Compound; Symmetry; Case; Functional; c lattice constant [Å]; ρ_calc [g/cm³]; Mean nearest-neighbour distance [Å]; Minimum first-shell distance around Ba [Å]; Longest Ba–neighbour distance in the first coordination sphere [Å]; (100) out-of-plane strain [%]
tetragonal barium scandium vanadium nitride (Ba2ScVN4); P4mm; biaxially strained by -3.6% in the (100) plane; DFT-PBE; 8.009; 5.520; 2.147; 2.751; 3.413; 3.816